DFT results

At the r²SCAN level, Si3Ge (P-4m2) with P on 1.56% of the Ge sites (1.9×10²⁰ cm⁻³) (ordered alloy, periodic array of neutral dopants, at the undoped r2SCAN lattice, no spin-orbit coupling) (remark: not checked against measurements) shows an rms electron–impurity matrix element times supercell volume at momentum transfer 0.40 Å⁻¹, 0.20 eV from the band edge of 38 eV Å³.
At the LAK on r²SCAN geometries level, InGaZnO4 (R3m) with Mg on 11.1% of the Zn sites (1.4×10²¹ cm⁻³) (crystal with Ga and Zn in separate layers, periodic array of neutral dopants, at the undoped r2SCAN lattice, no spin-orbit coupling) (remark: not checked against measurements) shows an rms electron–impurity matrix element times supercell volume at momentum transfer 0.73 Å⁻¹, 1.51 eV from the band edge of 15 eV Å³.
At the HSE06 on r²SCAN geometries level, In2O3 (Ia-3) with Sn on 3.12% of the In sites (9.5×10²⁰ cm⁻³) (periodic array of neutral dopants, site beside 6 O, at the undoped r2SCAN lattice, site symmetry -3, no spin-orbit coupling) (remark: not checked against measurements; another form is close in energy, and other methods may prefer it) shows an rms electron–impurity matrix element times supercell volume at momentum transfer 0.62 Å⁻¹, 1.21 eV from the band edge of 56 eV Å³.
At the LAK on r²SCAN geometries level, β-Ga2O3 (space group C2/m) doped with 9.5×10²⁰ cm⁻³ Ge substituting for 2.5% of the Ga (periodic supercell, dopant charge state q = 0, site next to 4 O, undoped r2SCAN cell parameters, site point group m, SOC not included) (remark: not checked against measurements; another form is close in energy, and other methods may prefer it) shows an rms electron–impurity matrix element times supercell volume at momentum transfer 0.67 Å⁻¹, 1.19 eV from the band edge of 80 eV Å³.
At the HSE06 on r²SCAN geometries level, β-phase Ga2O3 (C2/m) at a doping level of 3.2×10²¹ cm⁻³ (Zr substituting for 8.33% of the Ga atoms) (charge-neutral periodic doping, site bonded to 6 oxygen atoms, cell fixed to the undoped r2SCAN lattice, no spin-orbit interaction) (remark: not checked against measurements) shows an rms electron–impurity matrix element times supercell volume at momentum transfer 0.87 Å⁻¹, 1.74 eV from the band edge of 25 eV Å³.
According to TASK on r²SCAN geometries, P-substituted Si3Ge (P-4m2 host, 0.694% P occupancy of the Si sites, 2.5×10²⁰ dopants per cm³) (ordered alloy, periodic array of neutral dopants, site beside 4 Si, at the undoped r2SCAN lattice, site symmetry -42m, no spin-orbit coupling) (remark: not checked against measurements; another form is close in energy, and other methods may prefer it) has an rms electron–impurity matrix element times supercell volume at momentum transfer 0.38 Å⁻¹, 0.18 eV from the band edge of 6 eV Å³.
At the LAK on r²SCAN geometries level, the F-43m phase of GaAs with Bi-for-As substitution at 6.25% of the As positions (doping level 1.4×10²¹ cm⁻³) (periodic charge-neutral doping, pristine r2SCAN lattice constants, SOC not included) (remark: not checked against measurements) shows an rms electron–impurity matrix element times supercell volume at momentum transfer 1.11 Å⁻¹, 0.41 eV from the band edge of 20 eV Å³.
At the TASK on r²SCAN geometries level, cubic In2O3 (space group Ia-3) in which W replaces 3.12% of the In atoms (9.5×10²⁰ cm⁻³) (ordered array of neutral impurities, 6 nearest-neighbor O, pure host's r2SCAN lattice, local symmetry 2, spin-orbit coupling neglected) (remark: not checked against measurements; another form is close in energy, and other methods may prefer it) shows an rms electron–impurity matrix element times supercell volume at momentum transfer 0.62 Å⁻¹, 1.21 eV from the band edge of 46 eV Å³.
At the r²SCAN level, SiGe (F-43m) with P on 6.25% of the Ge sites (1.5×10²¹ cm⁻³) (ordered alloy, periodic array of neutral dopants, at the undoped r2SCAN lattice, no spin-orbit coupling) (remark: not checked against measurements) shows an rms electron–impurity matrix element times supercell volume at momentum transfer 1.13 Å⁻¹, 0.07 eV from the band edge of 13 eV Å³.
According to HSE06 on r²SCAN geometries, InAs (F-43m) with Tl on 3.12% of the In sites (5.6×10²⁰ cm⁻³) (periodic array of neutral dopants, at the undoped r2SCAN+rVV10 lattice, no spin-orbit coupling) (remark: not checked against measurements) has an rms electron–impurity matrix element times supercell volume at momentum transfer 0.90 Å⁻¹, 1.27 eV from the band edge of 54 eV Å³.
According to HSE06 on r²SCAN geometries, GaAs (F-43m) with Si on 6.25% of the Ga sites (1.4×10²¹ cm⁻³) (periodic array of neutral dopants, at the undoped r2SCAN lattice, no spin-orbit coupling) (remark: not checked against measurements) has an rms electron–impurity matrix element times supercell volume at momentum transfer 1.11 Å⁻¹, 0.41 eV from the band edge of 39 eV Å³.
At the r²SCAN level, 4H-SiC (P63mc) at a substitutional P doping level of 3.8×10²⁰/cm³ (0.781% of Si lattice sites) (periodic supercell, dopant charge state q = 0, k site next to 4 C, undoped r2SCAN cell parameters, site point group 3m, SOC not included) (remark: not checked against measurements; another form is close in energy, and other methods may prefer it) shows an rms electron–impurity matrix element times supercell volume at momentum transfer 1.18 Å⁻¹, 0.00 eV from the band edge of 19 eV Å³.
According to LAK on r²SCAN geometries, Ge (Fd-3m) with Si on 0.781% of the Ge sites (3.4×10²⁰ cm⁻³) (periodic array of neutral dopants, at the undoped r2SCAN lattice, no spin-orbit coupling, conduction band edge taken at L) (remark: not checked against measurements) has an rms electron–impurity matrix element times supercell volume at momentum transfer 0.96 Å⁻¹, 0.02 eV from the band edge of 14 eV Å³.
At the HSE06 on r²SCAN geometries level, ZnO (P63mc) with Y on 6.25% of the Zn sites (2.6×10²¹ cm⁻³) (periodic array of neutral dopants, at the undoped r2SCAN lattice, no spin-orbit coupling) (remark: not checked against measurements) shows an rms electron–impurity matrix element times supercell volume at momentum transfer 0.60 Å⁻¹, 1.05 eV from the band edge of 42 eV Å³.
At the LAK on r²SCAN geometries level, 4H-SiC (P63mc) at a substitutional N doping level of 7.6×10²⁰/cm³ (1.56% of C lattice sites) (periodic supercell, dopant charge state q = 0, k site next to 4 Si, undoped r2SCAN cell parameters, site point group 3m, SOC not included) (remark: not checked against measurements; another form is close in energy, and other methods may prefer it) shows an rms electron–impurity matrix element times supercell volume at momentum transfer 1.18 Å⁻¹, 0.00 eV from the band edge of 110 eV Å³.
According to LAK on r²SCAN geometries, β-Ga2O3 (space group C2/m) doped with 9.5×10²⁰ cm⁻³ Mo substituting for 2.5% of the Ga (charge-neutral periodic doping, site bonded to 6 oxygen atoms, cell fixed to the undoped r2SCAN lattice, no spin-orbit interaction) (remark: not checked against measurements) has an rms electron–impurity matrix element times supercell volume at momentum transfer 0.67 Å⁻¹, 1.19 eV from the band edge of 32 eV Å³.
According to r²SCAN, 4H-SiC (P63mc) at a substitutional Sn doping level of 3.8×10²⁰/cm³ (0.781% of Si lattice sites) (ordered neutral h-site dopants, 4 C neighbors, undoped-host lattice (r2SCAN), site sym. 3m, w/o SOC) (remark: not checked against measurements; another form is close in energy, and other methods may prefer it) has an rms electron–impurity matrix element times supercell volume at momentum transfer 1.18 Å⁻¹, 0.00 eV from the band edge of 8 eV Å³.
According to TASK on r²SCAN geometries, SiGe (F-43m) at a substitutional C doping level of 3.7×10²⁰ cm⁻³ (Ge-site dopant fraction x = 1.56%) (ordered alloy, periodically repeated neutral dopants, lattice constants fixed at the undoped r2SCAN values, no SOC) (remark: not checked against measurements) has an rms electron–impurity matrix element times supercell volume at momentum transfer 0.57 Å⁻¹, 0.04 eV from the band edge of 84 eV Å³.
At the TASK on r²SCAN geometries level, the R3m phase of InGaZnO4 with tin impurities occupying 4% of the indium lattice sites (4.9×10²⁰ per cm³) (crystal with separate Ga and Zn layers, neutral dopants in a periodic supercell, undoped r2SCAN lattice parameters, without SOC) (remark: not checked against measurements) shows an rms electron–impurity matrix element times supercell volume at momentum transfer 0.50 Å⁻¹, 0.80 eV from the band edge of 100 eV Å³.
At the HSE06 on r²SCAN geometries level, ZnO (space group P63mc) with 2.08% Zr occupancy of the Zn sites (8.8×10²⁰ Zr atoms per cm³) (periodic charge-neutral doping, pristine r2SCAN lattice constants, SOC not included) (remark: not checked against measurements) shows an rms electron–impurity matrix element times supercell volume at momentum transfer 0.60 Å⁻¹, 1.05 eV from the band edge of 28 eV Å³.
According to HSE06 on r²SCAN geometries, ZnO (space group P63mc) with 2.08% Hf occupancy of the Zn sites (8.8×10²⁰ Hf atoms per cm³) (periodic charge-neutral doping, pristine r2SCAN lattice constants, SOC not included) (remark: not checked against measurements) has an rms electron–impurity matrix element times supercell volume at momentum transfer 0.60 Å⁻¹, 1.05 eV from the band edge of 36 eV Å³.
According to LAK on r²SCAN geometries, heavily doped Ge (Fd-3m) with P substituting for 1.56% of the host atoms (6.8×10²⁰ cm⁻³) (non-SOC calculation, ordered array of neutral impurities, host at its undoped r2SCAN lattice constants, conduction band edge defined at L) (remark: not checked against measurements) has an rms electron–impurity matrix element times supercell volume at momentum transfer 0.96 Å⁻¹, 0.02 eV from the band edge of 110 eV Å³.